Within r2SCAN+rVV10, BaAg2SiSe3S (space group Cm) is found to have an electrons per atom (filled shells, Ag 4d) of 9.9, a band centre from the valence band top (filled shells, Ag 4d) of -4.09 eV, an electrons per atom (filled shells, Ba 5p) of 6.0, a band centre from the valence band top (filled shells, Ba 5p) of -13.53 eV, an electrons per atom (filled shells, Si 3p) of 2.3 and an electrons per atom (filled shells, Se 4p) of 4.9.
Within r2SCAN+rVV10, AuBiSb2 (space group C2/m) is found to have an electrons per atom (filled shells, Sb 5s) of 1.7, a band centre from the Fermi level (filled shells, Sb 5s) of -9.40 eV, an electrons per atom (filled shells, Sb 5p) of 3.3 and a band centre from the Fermi level (filled shells, Sb 5p) of -3.44 eV.
Within DFT-r2SCAN, KY(SeO4)2 (space group C2/m) is found to have an electrons per atom (filled shells, K 3p) of 6.0, a band centre from the valence band top (filled shells, K 3p) of -10.48 eV, an electrons per atom (filled shells, Y 4d) of 1.1, a band centre from the valence band top (filled shells, Y 4d) of -3.08 eV, an electrons per atom (filled shells, Se 4p) of 1.4 and a band centre from the valence band top (filled shells, Se 4p) of -5.09 eV.
Pt2GeSi (space group P21/m) was studied in DFT-r2SCAN, where its electrons per atom (filled shells, Pt 5d) equals 8.9, its band centre from the Fermi level (filled shells, Pt 5d) equals -4.75 eV, its electrons per atom (filled shells, Ge 4s) equals 1.5, its band centre from the Fermi level (filled shells, Ge 4s) equals -9.51 eV, its electrons per atom (filled shells, Ge 4p) equals 2.7 and its band centre from the Fermi level (filled shells, Ge 4p) equals -4.81 eV.